DFT results

1. Ga4Pt3Ca [P4/mmm, No. 123]: r2SCAN meta-GGA magnitude of e²qQ/h at the Ga site 4.66 MHz, frequency of the uppermost Ga NQR line 2.34 MHz